Computed values

Calculations on tetragonal γ-LiAlO<sub>2</sub> (+1% isotropic strain within the (001) plane) with HSEsol yield a calculated band gap of 6.29 eV.
Calculations on AlBO<sub>3</sub> (R-3c) (same cell size and shape as ScBO<sub>3</sub>) with GGA-PBEsol yield a calculated band gap of 3.78 eV.